Ca₃Au₂Zn₂Sb₄ (space group P3̄m1, #164), +2.4% biaxial strain parallel to (0001) by DFT (PBEsol) => N(E) within ~0.4 eV of E_F 0.150 states/eV per atom, E(ε) − E(0) 11.26 meV/atom, ⟨σ_∥⟩ (tension positive) 3.018 GPa
RuIrNi₃Al₅ (space group P1̄, #2), P1̄ ordered phase, 67% dissimilar pairs by hybrid DFT (HSE06) => N(E) within ~0.4 eV of E_F 0.365 states/eV per atom
RhNiCu2Al4 (space group Amm2) by MN12-SX => N(E) within ~0.4 eV of E_F 0.228 states/eV per atom
SnAu₂H₈ (space group P1̄, #2), +1.6% axial strain in the [100] direction by HSE06+D3(BJ) (remark: doubtful: the average over energy may be far from the value at the Fermi level itself, and can even change the other way) => N(E) within ~0.4 eV of E_F 0.016 states/eV per atom
ScMn₂B₆ (space group Immm, #71), ferromagnetic (010) planes stacked antiferromagnetically by MS1 => N(E) within ~0.4 eV of E_F 0.243 states/eV per atom, maximum local spin moment 1.805 μB
Ni2SbPO8 (space group Imm2) by DFT (r2SCAN) => N(E) within ~0.4 eV of E_F 0.145 states/eV per atom, spin polarization near E_F 72.12 %, maximum local spin moment 1.061 μB
ScFe6Ge4 (space group R-3m), spins parallel by LDA+SOC => N(E) within ~0.4 eV of E_F 1.071 states/eV per atom, maximum local spin moment 1.513 μB, magnitude of the largest atomic orbital magnetic moment 0.053 μB
CuAuLi8 (space group I41/a), -0.5% biaxial strain in the (001) plane by hybrid DFT (HSE06) => N(E) within ~0.4 eV of E_F 0.320 states/eV per atom
SrRh₆Sn₃Bi (space group P6̄m2, #187) by WC => N(E) within ~0.4 eV of E_F 0.496 states/eV per atom
C14 TiCr₂, (101̄0) biaxial strain, ε_∥ = -2.25%, ε_⊥ = 0 by DFT (r2SCAN) => N(E) within ~0.4 eV of E_F 0.638 states/eV per atom, ⟨σ_∥⟩ (tension positive) -11.97 GPa
CoIrPt₄Al₈ (space group C2/m, #12), -0.8% biaxial strain parallel to (010) by hybrid DFT (HSE06) => N(E) within ~0.4 eV of E_F 0.128 states/eV per atom, E(ε) − E(0) 2.029 meV/atom, ⟨σ_∥⟩ (tension positive) -2.802 GPa
TiV₃Co₈ (space group P4̄m2, #115) by DFT (PBEsol) => N(E) within ~0.4 eV of E_F 1.632 states/eV per atom, spin polarization near E_F -7.51 %, maximum local spin moment 0.604 μB